{"formula": "AlNaP2Se6", "case": "As(P) in a sheet, doped with 7.14% arsenic", "xc": "DFT-PBEsol", "conduction band minimum below the vacuum level [eV]": 4.14}
{"formula": "hexagonal TiPo(11-20) slab", "sg": "P6_3/mmc, No. 194", "case": "slab thickness = 9.3 Å", "xc": "DFT (LDA)", "DOS within ~0.4 eV of EF [states/eV per atom]": 1.288}